{"compound": "ZrRu4Al3", "space_group": "P4/mmm", "method": "LDA (VWN)", "theoretical VBM–CBM gap [eV]": 0.00}
{"compound": "Y3SeP2", "space_group": "Immm", "method": "HSE06", "formation energy per atom [eV/atom]": -2.00}
{"compound": "SrCu2SiAs", "space_group": "I4mm", "system": "fixed SrPd2SiAs cell", "method": "r2SCAN", "D(E) averaged from about 0.2 eV below to about 0.2 eV above EF [states/eV per atom]": 0.252, "directionally averaged bare plasma frequency [eV]": 4.366, "Drude plasma frequency for light polarized in the basal plane [eV]": 4.506, "unscreened plasma frequency along c [eV]": 4.071, "direction-averaged resistivity scaling figure of merit (ρ0λ) [10⁻¹⁶ Ω m²]": 19.29, "(ρλ)_ab [10⁻¹⁶ Ω m²]": 18.80}
{"compound": "TiNbMoCo", "space_group": "F-43m", "method": "SevenNet-l3i5 (machine-learned potential)", "formation energy per atom [eV/atom]": -0.17}